DFT results

| Formula | System | Method | Remark | Result |
|---|---|---|---|---|
| Al(N(CH₃)₂)2* + ZrF₄* → Al(N(CH₃)₂)2F* + ZrF₃* at the Al-terminated D0_23-type ZrAl₃(110) surface | - | optB88-vdW//rev-vdW-DF2 | the same calculation in rev-vdW-DF2 missed its lab check | activation barrier with respect to the separately adsorbed reactants 0.83 eV |
| the reaction Hf(MeCp)N* + H* → HfN* + MeCpH* on Hf/N-terminated HfN(100) | MeCpH: 1-methylcyclopentadiene | rev-vdW-DF2 | this method missed its lab check; close to its periodic image, so may depend on the cell's size; the path's real top is probably higher; only an estimate, as no saddle converged | activation barrier with respect to the separately adsorbed reactants 1.76 eV |
| surface reaction BH₃(ads) + I(ads) → BH₂(ads) + HI(ads) on Mo(110) bearing 6.2 preadsorbed I per nm² | lateral cell area: 1.12 nm² | RPBE//rev-vdW-DF2 | the barrier may be too high, as the path starts above the reactants' lowest state | activation barrier with respect to the separately adsorbed reactants 1.74 eV; reverse barrier referenced to the products adsorbed separately 0.04 eV |
| surface reaction Ir(CH₂CHCHCH₂)(ads) + O(ads) → Ir(CH₂CHCHCH)(ads) + OH(ads) on Ir(100) | - | optB88-vdW//rev-vdW-DF2 | the same calculation in rev-vdW-DF2 missed its lab check | activation barrier with respect to the separately adsorbed reactants 1.19 eV |
| NH₃* + Br* → NH₂* + HBr* on Si-terminated Mo₅Si₃(110) | - | r²SCAN+rVV10//rev-vdW-DF2 | the same calculation in rev-vdW-DF2 missed its lab check | activation barrier with respect to the separately adsorbed reactants 1.73 eV |
| reaction Ru(CH2CHCHCH2)(PhEt)* + O* → Ru(CH2CHCHCH)(PhEt)* + OH* on Ru(0001) precovered with 7.5 O per nm² | 1.59 nm² cell, PhEt: ethylbenzene | rev-vdW-DF2 | this method missed its lab check on clean surfaces' barriers; an adsorbate's ring lies on the surface, and has nearly left its metal; an adsorbed state may be short-lived; the barrier may be far too high, as the path may not begin at the reactant's lowest pose | activation barrier with respect to the separately adsorbed reactants 1.89 eV |
| Ni(tmeda)(CH₃)Cl(ads) + H(ads) → Ni(tmeda)Cl(ads) + CH₄(ads) on Ni(111) | tmeda: tetramethylethylenediamine | optB88-vdW//rev-vdW-DF2 | the same calculation in rev-vdW-DF2 missed its lab check; only an estimate, as no saddle converged; further bonds break past the saddle | activation barrier with respect to the separately adsorbed reactants 0.73 eV |
| Langmuir–Hinshelwood step cyclo[CCCH₂CHCHCHCHCH](a) + O(a) → cyclo[CCCH₂CHCCHCHCH](a) + OH(a) over Rh(100) | - | rev-vdW-DF2 | this method missed its lab check | activation barrier with respect to the separately adsorbed reactants 1.36 eV |
| the reaction NbI5* + H* → NbI4* + HI* on Si-terminated NbSi2(10-12) precovered with 9.8 H per nm² | 1.53 nm² cell | r²SCAN+rVV10//rev-vdW-DF2 | the same calculation in rev-vdW-DF2 missed its lab check on clean surfaces' barriers; the surface itself rearranges; the layer rearranges into a higher form than its reference, and a lower one may exist; the barrier may be too high, as the path starts above the reactants' lowest state | activation barrier with respect to the separately adsorbed reactants 1.83 eV |
| reaction Ni(dmap)2* + H* → Ni(dmap)* + Hdmap* on Al-terminated Ni2Al3(10-11) | Hdmap: 1-dimethylamino-2-propanol, dmap: 1-dimethylamino-2-propoxide | rev-vdW-DF2 | this method missed its lab check; the barrier may be far too high, as the path may not begin at the reactant's lowest pose; an earlier saddle may be higher | activation barrier with respect to the separately adsorbed reactants 1.86 eV |
| reaction NiCl2* + H* → NiCl* + HCl* on Ni-terminated δ-Ni2Si(100) (axes b < a < c) precovered with 11.5 H per nm² | lateral cell area: 1.05 nm² | rev-vdW-DF2 | this method missed its lab check on clean surfaces' barriers; the layer rearranges into a higher form than its reference, and a lower one may exist; the path's real top is probably higher; only an estimate, as no saddle converged | activation barrier with respect to the separately adsorbed reactants 0.44 eV; transition-state destabilization relative to the clean surface, both energies referenced to the gas (positive = less stable) 0.89 eV |
| MoO₂Cl₂* + Si* → MoO₂Cl* + SiCl* step on Si-terminated Mo₃Si(110) bearing a Si precoverage of 8.9 atoms per nm² | lateral cell area: 1.35 nm² | RPBE//rev-vdW-DF2 | an adsorbed state may be short-lived; the surface itself rearranges; the layer rearranges into a higher form than its reference, and a lower one may exist; a lower path, on which other bonds change too, may exist; further bonds break past the saddle | activation barrier with respect to the separately adsorbed reactants 0.85 eV |